{"formula": "bare Ta(110) slab", "case": "B atom (in B2H4; bonded to 2 H and B, and to 3 Ta of the surface; one of 2 alike) of reacted B2H6 (split into 2 × BH2 (on Ta) and 2 × H (on Ta)), at a coverage of 0.81/nm²", "xc": "RPBE ΔSCF on r²SCAN+rVV10 geometries", "remark": "not checked against measurements; other products may be lower", "core-level B 1s binding-energy shift (relative to B bonded to 4 H and B in gaseous B2H6, after adding the adsorbate-free surface's work function) [eV]": -4.30}
{"formula": "amorphous InZnO_x (In/Zn = 1/5)", "case": "O atom (bonded to 4 Zn; 3.76 Å from the defect) at an O vacancy holding two H (charge +2; as one H on metal and a hydroxyl; the missing O was bonded to 4 Zn; nearest metals Zn at 1.9 Å, Zn at 2.0 Å, Zn at 2.2 Å, Zn at 2.4 Å and Zn at 2.7 Å)", "xc": "HSE06 on r²SCAN geometries", "remark": "such values missed their lab check; a learned potential made the glass", "quadrupole coupling C_Q of ¹⁷O [MHz]": -2.47}
{"formula": "aqueous reaction of H₃PO₄ with SiF₃–NHSiH₃ (a molecular model of silicon nitride) to cleave the Si–N linkage", "case": "extra explicit waters: 4, etchant: 1 M, mechanism: associative", "xc": "ωB97M-V/SMD//B3LYP-D4", "remark": "this method missed its lab check", "Gibbs energy of the fourth intermediate relative to the separated reactants (adduct, 25 °C) [kJ/mol]": -29.0, "Gibbs energy of the fifth transition state relative to the separated reactants (Si-N breaks, 25 °C) [kJ/mol]": 8.0, "Gibbs energy of the product complex relative to the separated reactants (25 °C) [kJ/mol]": -44.7}
{"formula": "the reaction chd* → cyclo[CH2CHCHCHCHCH]* + H* on Mo(110) precovered with 2.7 CH2CHCH2 per nm²", "case": "1.12 nm² cell, chd: 1,3-cyclohexadiene", "xc": "harmonic transition-state theory on optB88-vdW//rev-vdW-DF2", "remark": "the same calculation in rev-vdW-DF2 missed its lab check on clean surfaces' barriers; the layer rearranges into a higher form than its reference, and a lower one may exist; any barrier to entering the layer is left out; may be too fast, as any rise to the separated fragments isn't counted", "log10 of the reaction probability per collision from the gas (300 °C, if the layer doesn't block it)": 0.0}
{"formula": "loss of the cyclic CCHCHCHCH ligand from adsorbed Cu(cyclo-CCHCHCHCH) to the Cu(111) surface, leaving Cu*", "xc": "RPBE//rev-vdW-DF2", "remark": "an adsorbate's ring lies on the surface, and has nearly left its metal", "activation barrier from the adsorbed reactant [eV]": 0.62}
{"formula": "amorphous Ga2O3", "case": "72 Ga atoms, defect-free, quenched sample 5", "xc": "r²SCAN", "remark": "not checked against measurements; a learned potential made the glass", "standard deviation over atoms of the initial-state Ga 1s shift [eV]": 0.28, "lowest initial-state Ga 1s binding-energy shift (relative to their mean) [eV]": -0.69, "highest initial-state Ga 1s binding-energy shift (relative to their mean) [eV]": 0.48}
{"formula": "an extra C atom in amorphous W64B20N16", "case": "mean over cells, no tunneling", "xc": "r²SCAN + harmonic transition-state theory", "remark": "not checked against measurements; a cell of the glass isn't fully settled; the settled glass's own saddles weren't calculated, which makes the barrier unsure; an unconverged hop may be higher; a site's energy may be too low, if the glass itself settled; a most stable site has a host atom moved to another place, and a lower one may have been missed; for H in metallic glasses such barriers are mostly above the measured ones; a learned potential made the glass; may be off by several orders of magnitude", "log10 of the diffusivity in m²/s (25 °C)": -52.4, "log10 of the diffusivity in m²/s (100 °C)": -43.2, "log10 of the diffusivity in m²/s (400 °C)": -26.8}
{"formula": "1T-HfS₂", "sg": "No. 164", "case": "Nᵢ", "xc": "DD-RSH-CAM", "remark": "a lower state may be missing; a charge may not be stable; this method missed its lab check", "transition level above valence band (+1/0) [eV]": 0.32, "transition level below conduction band (+1/0) [eV]": 1.74, "transition level above valence band (0/-1) [eV]": 0.49, "transition level below conduction band (0/-1) [eV]": 1.57}
{"formula": "ordered GeSe₀.₇₅S₀.₂₅", "sg": "No. 2", "case": "Au(Ge), ordered alloy, host site 2i (neighbors: 1 × S, 2 × Se, ⟨d⟩ = 2.53 Å)", "xc": "HSE", "remark": "a charge may not be stable; a further charge may be stable", "lowest stable charge [e]": -3}
{"formula": "bare W(110)", "case": "ordered monolayer of the carboxylic acid C12H22O2 (R-COOH → RCOO* + ½ H2, R = undec-10-enyl), 3.54 molecules per nm², 1 per cell", "xc": "BEEF-vdW on rev-vdW-DF2 geometries", "remark": "this kind of calculation missed its lab check; such changes were mostly too negative; a carboxylate has bent over, and binds through its carbon too", "change in work function on coating [eV]": -0.78}
{"formula": "CaO", "sg": "No. 225", "case": "(100) cleavage, cleavage across an interplanar gap of 2.40 Å, exposing Ca and O atoms on each side", "xc": "r²SCAN", "traction (at a rigid opening of 0.15 Å) [GPa]": 8.54, "traction (at a rigid opening of 0.3 Å) [GPa]": 11.8, "traction (at a rigid opening of 0.45 Å) [GPa]": 12.5, "traction (at a rigid opening of 0.6 Å) [GPa]": 11.9, "traction (at a rigid opening of 0.8 Å) [GPa]": 10.2, "traction (at a rigid opening of 1.05 Å) [GPa]": 7.75}
{"formula": "amorphous InGaO_x (In/Ga = 3/1)", "case": "O atom (bonded to 3 In and 1 Ga at 1.88 to 2.33 Å), pristine structure from quench run 7", "xc": "r²SCAN", "remark": "such values missed their lab check; a learned potential made the glass", "quadrupole coupling C_Q of ¹⁷O [MHz]": 2.74, "field-gradient asymmetry η": 0.27}
{"formula": "α-cristobalite SiO2(101) with 4.9 single silanols per nm²", "case": "band of the Si-O stretch of O bonded to Hf and Si (one mode per cell) at the reacting site before the step O-Hf(C5H5)(NMe2)(OH)* + H2O → O-Hf(C5H5)(OH)2* + HNMe2 (earlier: HfCp(NMe2)3 binds at O-H and loses NMe2 as HNMe2, then H2O replaces the grafted group's NMe2 with OH, releasing HNMe2), 1.6 nm² cell", "xc": "GGA-PBEsol", "mean length of the stretching bonds [Å]": 1.609}
{"formula": "ScAl7N8", "sg": "Cm", "case": "interstitial Pd, an ordered alloy", "xc": "DD-RSH-CAM", "remark": "a lower state may be missing; not converged with the cell's size; less sure for a partly filled d or f shell; a charge may not be stable; this method missed its lab check", "transition level above valence band (0/-2) [eV]": 5.83, "transition level below conduction band (0/-2) [eV]": 0.17}
{"formula": "InF₃ surface with (011̄2) orientation", "case": "ligand transfer F* + TiCl4 → Cl* + TiFCl3, which hands Cl to a top In atom (originally bonded to 6 F; already with 2 Cl in place of as many F), surface unit cell of 1.17 nm²", "xc": "r²SCAN+rVV10", "remark": "this method missed its lab check on barriers; a lower path may exist; no saddle was found; the ligand ends on another atom", "activation barrier (from the adsorbed state) [eV]": 1.74}
{"formula": "gas-phase ion-pair formation e⁻ + GeMe3(SMe) → GeMe2(SMe)⁺ + CH3⁻ + e⁻", "xc": "CCSD(T)//ωB97X-D3(BJ)", "remark": "not checked against measurements", "thermochemical threshold energy at 0 K [eV]": 9.50}
{"formula": "diamond-cubic Ge", "sg": "Fd-3m", "case": "P on Ge's site next to P on Ge's site, net spin 1 μB at charge +1 and 0 μB at charge 0", "xc": "r²SCAN", "remark": "the pair isn't bound at some charges; such values missed their lab check", "relaxation energy (charge +1, from the geometry of charge 0) [eV]": 0.13, "Huang Rhys factor (charge +1, from the geometry of charge 0)": 9.1, "effective phonon energy (charge +1, along the +1/0 configuration coordinate) [meV]": 14, "relaxation energy (charge 0, from the geometry of charge +1) [eV]": 0.11, "Huang Rhys factor (charge 0, from the geometry of charge +1)": 7.7, "effective phonon energy (charge 0, along the +1/0 configuration coordinate) [meV]": 14}
{"formula": "bulk solid SrF₂", "sg": "Fm-3m", "case": "etch reaction SrF2(s) + NH3(g) → SrF(NH2)(g) + HF(g)", "xc": "RPBE//r²SCAN+rVV10", "remark": "only r2SCAN+rVV10 has a lab check's verdict", "overall reaction energy per atom removed [eV]": 4.93}
{"formula": "amorphous InZnO_x (In/Zn = 1/2)", "case": "Zn atom (bonded to 4 O; 3.32 Å from the defect) at an O vacancy (charge +2; the missing O was bonded to 1 In and 3 Zn; nearest metals Zn at 1.8 Å, In at 2.5 Å, Zn at 2.5 Å, Zn at 2.6 Å and In at 3.3 Å)", "xc": "LAK on r²SCAN geometries", "remark": "such values missed their lab check; a learned potential made the glass; includes a lasting rearrangement of the glass", "quadrupole coupling C_Q of ⁶⁷Zn [MHz]": -13.5}
{"formula": "Hf₀.₅Zr₀.₅O₂ (polar orthorhombic, Pca2_1) co-doped with Al on 3.12% and Gd on 3.12% of cation sites, with charge-compensating vacancies on 1.56% of the O sublattice", "case": "fully relaxed, one Hf₁₅Zr₁₅AlGdO₆₃ SQS, lowest unconstrained polarization switching pathway found for 32 f.u.", "xc": "r²SCAN+rVV10", "remark": "4f levels left out", "volume per cation site (at the transition state) [Å³]": 33.46, "computed band gap (at the transition state) [eV]": 4.6}
{"formula": "Ti5Si3", "sg": "P63/mcm", "case": "C on Si's site near Si on Ti's site, replacing one 4d Ti atom", "xc": "LAK + defect scattering theory", "remark": "not checked against measurements; only the initial slope, as a whole at.% may add far less; probably only metastable against splitting into two defects", "residual resistivity in the dilute limit (averaged over directions) [μΩ cm per at.%]": 113}
{"formula": "c-BN", "case": "Mn(B), charge +1, spin 1/2, about D2d symmetry, nucleus: B with 4 N at 1.54 to 1.57 Å, 2.61 Å from the atom with the most spin, mean of 4 alike", "xc": "r²SCAN on HSE06 geometries", "quadrupole coupling eQVzz/h of ¹¹B [MHz]": 0.53, "net spin on the atom (in its Voronoi cell) [electrons]": 0.012}
{"formula": "cubic ZnS", "case": "Sb(Zn), under the most favourable growth conditions for the dopant, Δμ_Sb = 0 eV and Δμ_Zn = -1.46 eV relative to the elemental phases", "xc": "r²SCAN with HSE06 band edges", "remark": "not checked against measurements", "formation energy with Fermi level at valence band top (charge +2) [eV]": -0.25, "formation energy with Fermi level at valence band top (charge +1) [eV]": 0.30, "formation energy with Fermi level at valence band top (charge 0) [eV]": 2.50, "formation energy with Fermi level at valence band top (charge -1) [eV]": 5.47, "formation energy with Fermi level at valence band top (charge -2) [eV]": 9.01, "formation energy with Fermi level in mid gap [eV]": 1.98}
{"formula": "reaction Al(CH3CH(CH2)CH3)3(g) + Ru(CO)5(g) → RuAl(s) + 3 CH3C(CH2)CH3(g) + 5 CO(g) + 3/2 H2(g)", "xc": "r²SCAN+rVV10//rev-vdW-DF2", "remark": "this method missed its lab check, putting depositions too far uphill", "electronic reaction energy [eV]": 4.57, "reaction free energy with each gas at 1 bar (200 °C) [eV]": -1.22, "reaction free energy with each gas at 1 bar (300 °C) [eV]": -2.28, "reaction free energy with each gas at 1 bar (400 °C) [eV]": -3.33}
{"formula": "near-interface V_O, SiO₂ on Si-strained Si₀.₇₅Ge₀.₂₅(110)", "case": "a-SiO₂ side, 5.1 Å from interface 1, site with 2 Si nearest neighbors", "xc": "HSE", "remark": "one site in one model; one charge is only metastable; the carrier is trapped on other atoms nearby; its rebonding leaves an atom further out short of a bond; the defect moves or rebonds away from this site; this method missed its lab check; includes rebonding", "vertical level above valence band of Si0.75Ge0.25 (charge +1 to 0) [eV]": 0.74, "relaxation energy after the vertical transition (charge +1 to 0) [eV]": 1.98, "mass-weighted displacement ΔQ between the charge states (+1/0) [amu^½ Å]": 13.1}
{"formula": "Cu replacing Si at the coincidence-lattice interface between Si-terminated CoSi₂(111) and N-terminated TaN(0001) in the WC structure", "case": "Si replaced by a solute atom 2.3 Å from the interface, coverage one solute per 0.86 nm², 7 and 12 surface cells matched, relative rotation 10.9°, TaN strained -2.2% and -2.2%", "xc": "r²SCAN", "remark": "not checked against measurements; an idealized interface, with no sites tried inside the TaN; a lower structure may exist; the clean interface may be only metastable", "segregation energy from a substitutional site in bulk CoSi2 (negative if bound) [eV]": -0.44}
{"formula": "clean monoclinic HfO₂(001) slab", "case": "C atom (in C4H10AlO; bonded to 3 H and C; one of 2 alike) of reacted AlMe2(OiPr) (split into C4H10AlO (on Hf and O) and CH3 (on Hf)), at a coverage of 0.95/nm²", "xc": "HSE06 ΔSCF on r²SCAN+rVV10 geometries", "remark": "its lab check passed, but had no case like this; the surface is metastable, as it has a lower form; other products may be lower", "core-level C 1s binding energy (from the vacuum level of the adsorbate-free surface, calibrated to one measured line) [eV]": 290.31}
{"formula": "amorphous-phase Si₂N₂O", "case": "reaction Si-O + H2S → Si-SH + H-O of one molecule with one Si-O bond, one bond chosen for a low TS, 1.63 Å long, coordination 3 O + 1 N at the attacked Si and 2 Si at the leaving O, angle at that O 122°", "xc": "PBE0-D3(BJ) on r²SCAN+rVV10 geometries", "remark": "barely checked against measurements; a learned potential made the glass; probably about 0.2 eV too low, to judge by coupled cluster on molecules; the attacked bond doesn't fully break", "transition-state energy (relative to the free gas and the empty glass) [eV]": 1.04, "activation barrier (from the molecule's lowest state beside the bond) [eV]": 1.14}
{"formula": "Sc_Ni in NiSi(111) (Ni/Si-terminated, site depth 4.0 Å)", "case": "shortest axis b, longest axis c", "xc": "BEEF-vdW on rescaled rev-vdW-DF2 geometries", "remark": "the same calculation in rev-vdW-DF2 missed its lab check on pure metals; metastable, as a structure with a displaced host atom lies lower", "substitution energy (Sc taken from solid Sc, Ni returned to ferromagnetic solid Ni) [eV]": 1.66}
{"formula": "corundum (Al₂O₃)", "case": "Ptᵢ, M_tot = 0 μ_B at q = 0, M_tot = 1 μ_B at q = -1, metastable state at q = 0", "xc": "DD-r²SCAN", "remark": "one charge is never the lowest (negative U)", "transition level above valence band (0/-1) [eV]": 7.63, "transition level below conduction band (0/-1) [eV]": 2.52}
{"formula": "interstitial H near the a-ZrO₂/a-Al₂O₃ interface", "case": "site in a-ZrO₂ at 1.6 Å from interface no. 2, bound to 1 O in the +1 state and to 2 Zr in the -1 state", "xc": "HSE", "remark": "one site in one model; its depth differs with its charge; this method missed its lab check; includes rebonding", "mass-weighted displacement ΔQ between the charge states (+1/-1) [amu^½ Å]": 6.9}
{"formula": "B1 CaO with 1 substitutional Ba on the Ca sublattice per 16-formula-unit supercell", "case": "stress-free, space group Im-3m", "xc": "r²SCAN+rVV10", "remark": "not checked against measurements", "effective coordination number of Ba": 6, "largest displacement of Ba from its ideal site [Å]": 0.00, "largest displacement of O from its ideal site [Å]": 0.14}